DFT results

| Formula | Symmetry | Method | Refractive index at 589 nm (along a) | Refractive index at 589 nm (along b) | Refractive index at 589 nm (along c) |
|---|---|---|---|---|---|
| sodium triniobate | Pmmn | r2SCAN shifted to the HSE06 gap | 2.03 | 2.14 | 2.03 |